Calculated properties

Q: What does r2SCAN+U give for Mn3TeO8 (Cmc21)?
A: The Mn 3d orbital occupancy per atom is 4.9, the centre of gravity of the occupied Mn 3d states with respect to the top of the valence band is -3.91 eV, the Te 5s orbital occupancy per atom is 0.7, the centre of gravity of the occupied Te 5s states with respect to the top of the valence band is -10.49 eV, the Te 5p orbital occupancy per atom is 1.2 and the centre of gravity of the occupied Te 5p states with respect to the top of the valence band is -6.37 eV.

Q: What does r2SCAN meta-GGA give for Hg2Zn2O2(SeO4)2·H2O (Pbcm)?
A: The Se 4p orbital occupancy per atom is 1.4, the centre of gravity of the occupied Se 4p states with respect to the top of the valence band is -5.63 eV, the O 2p orbital occupancy per atom is 5.0 and the centre of gravity of the occupied O 2p states with respect to the top of the valence band is -2.76 eV.

Task: estimate the r2SCAN meta-GGA result for Ga2O(PO4) (P-1).
Answer: Ga 4s orbital occupancy per atom 0.7, centre of gravity of the occupied Ga 4s states with respect to the top of the valence band -5.75 eV, Ga 4p orbital occupancy per atom 0.9, centre of gravity of the occupied Ga 4p states with respect to the top of the valence band -4.11 eV, P 3p orbital occupancy per atom 1.1 and centre of gravity of the occupied P 3p states with respect to the top of the valence band -6.15 eV

Q: What does r2SCAN meta-GGA give for PdPt3In4 (R3)?
A: The Pd 4d orbital occupancy per atom is 9.4, the centre of gravity of the occupied Pd 4d states with respect to the Fermi energy is -3.02 eV, the Pt 5d orbital occupancy per atom is 9.1, the centre of gravity of the occupied Pt 5d states with respect to the Fermi energy is -3.22 eV, the In 5s orbital occupancy per atom is 1.0 and the centre of gravity of the occupied In 5s states with respect to the Fermi energy is -6.37 eV.

Task: estimate the r2SCAN+rVV10 result for C18H12N2NiS2 (P2_1/c).
Answer: N 2p orbital occupancy per atom 3.3, centre of gravity of the occupied N 2p states with respect to the top of the valence band -5.88 eV, H 1s orbital occupancy per atom 0.6, centre of gravity of the occupied H 1s states with respect to the top of the valence band -7.22 eV, Ni 3d orbital occupancy per atom 8.4 and centre of gravity of the occupied Ni 3d states with respect to the top of the valence band -2.42 eV

Task: estimate the r2SCAN+rVV10 result for HfTeSe (C2/m).
Answer: Hf 5d orbital occupancy per atom 2.7, Te 5s orbital occupancy per atom 1.8, centre of gravity of the occupied Te 5s states with respect to the top of the valence band -11.16 eV, Te 5p orbital occupancy per atom 4.4, centre of gravity of the occupied Te 5p states with respect to the top of the valence band -2.64 eV and Se 4p orbital occupancy per atom 4.5

Q: What does r2SCAN meta-GGA give for BaSrGa4O8 (P-31m)?
A: The O 2p orbital occupancy per atom is 5.1 and the centre of gravity of the occupied O 2p states with respect to the top of the valence band is -1.82 eV.

Q: What does r2SCAN+rVV10 give for C14H22N2NiO4S4 (P-1)?
A: The N 2p orbital occupancy per atom is 3.5, the centre of gravity of the occupied N 2p states with respect to the top of the valence band is -8.14 eV, the H 1s orbital occupancy per atom is 0.6, the centre of gravity of the occupied H 1s states with respect to the top of the valence band is -6.18 eV, the Ni 3d orbital occupancy per atom is 8.8 and the centre of gravity of the occupied Ni 3d states with respect to the top of the valence band is -1.12 eV.

Q: What does r2SCAN meta-GGA give for TiCrAs2 (P-3m1)?
A: The Ti 3d orbital occupancy per atom is 2.9, the centre of gravity of the occupied Ti 3d states with respect to the Fermi energy is -2.32 eV, the Cr 3d orbital occupancy per atom is 5.0, the centre of gravity of the occupied Cr 3d states with respect to the Fermi energy is -2.47 eV, the As 4s orbital occupancy per atom is 1.6 and the centre of gravity of the occupied As 4s states with respect to the Fermi energy is -11.47 eV.

Task: estimate the r2SCAN meta-GGA result for CaRu2Ge2 (I4/mmm).
Answer: Ru 4d orbital occupancy per atom 7.6, centre of gravity of the occupied Ru 4d states with respect to the Fermi energy -2.09 eV, Ge 4s orbital occupancy per atom 1.4, centre of gravity of the occupied Ge 4s states with respect to the Fermi energy -9.13 eV, Ge 4p orbital occupancy per atom 2.9 and centre of gravity of the occupied Ge 4p states with respect to the Fermi energy -3.33 eV

Task: estimate the r2SCAN meta-GGA result for Rb2K3OsO6 (C2/m).
Answer: Rb 4p orbital occupancy per atom 5.9, centre of gravity of the occupied Rb 4p states with respect to the top of the valence band -11.26 eV, K 3p orbital occupancy per atom 5.9, centre of gravity of the occupied K 3p states with respect to the top of the valence band -14.32 eV, Os 5d orbital occupancy per atom 4.9 and centre of gravity of the occupied Os 5d states with respect to the top of the valence band -6.11 eV

Task: estimate the r2SCAN meta-GGA result for Y4Co (Fdd2).
Answer: Y 4d orbital occupancy per atom 2.0, centre of gravity of the occupied Y 4d states with respect to the Fermi energy -1.38 eV, Co 3d orbital occupancy per atom 8.0 and centre of gravity of the occupied Co 3d states with respect to the Fermi energy -1.89 eV

Task: estimate the r2SCAN meta-GGA result for LuHfH4 (P4/mmm).
Answer: Lu 5d orbital occupancy per atom 2.3, centre of gravity of the occupied Lu 5d states with respect to the Fermi energy -4.05 eV, Lu 4f orbital occupancy per atom 14, centre of gravity of the occupied Lu 4f states with respect to the Fermi energy -5.26 eV, Hf 5d orbital occupancy per atom 3.2 and centre of gravity of the occupied Hf 5d states with respect to the Fermi energy -3.68 eV

Q: What does r2SCAN meta-GGA give for Zr6TaIr5 (Cmmm)?
A: The Zr 4d orbital occupancy per atom is 3.0, the centre of gravity of the occupied Zr 4d states with respect to the Fermi energy is -3.03 eV, the Ta 5d orbital occupancy per atom is 4.3, the centre of gravity of the occupied Ta 5d states with respect to the Fermi energy is -1.45 eV, the Ir 5d orbital occupancy per atom is 8.0 and the centre of gravity of the occupied Ir 5d states with respect to the Fermi energy is -3.43 eV.

Task: estimate the r2SCAN+U result for KBaFeO3 (Cmce).
Answer: K 3p orbital occupancy per atom 6.0, centre of gravity of the occupied K 3p states with respect to the top of the valence band -12.94 eV, Ba 5p orbital occupancy per atom 5.9, centre of gravity of the occupied Ba 5p states with respect to the top of the valence band -11.00 eV, Fe 3d orbital occupancy per atom 5.8 and centre of gravity of the occupied Fe 3d states with respect to the top of the valence band -4.62 eV

Task: estimate the r2SCAN meta-GGA result for Sc4Rh3 (R-3m).
Answer: Sc 3d orbital occupancy per atom 1.8, centre of gravity of the occupied Sc 3d states with respect to the Fermi energy -2.10 eV, Rh 4d orbital occupancy per atom 8.5 and centre of gravity of the occupied Rh 4d states with respect to the Fermi energy -2.71 eV